DFT results

[r2SCAN+rVV10] H/Ge(100)-(2×1) with H-Ge-Ge-H dimers, etch step (*Ge)GeBr3 → *GeBr + GeBr2(g) (GeBr2 leaving; once the site has reacted with 2 HBr), simulation cell of 1.28 nm² (remark: the saddle covers only part of the step): Ge-Br distance at the transition state (a bond that the reaction forms) = 2.95 Å, Ge-Br distance at the transition state (a bond that the reaction breaks) = 2.56 Å, Ge-Ge distance at the transition state (a bond that the reaction breaks) = 3.01 Å